Computed values

compound  theory  As-L bond length (L bound through Cl) [angstrom]  As-L bond length (L bound through N) [angstrom]  intrinsic atomic orbital charge on the central As [e]  Q_Bader of the central As [e]
gaseous AsCl2(NiPr2)  PBE0-D3(BJ)  2.213  1.787  0.84  1.43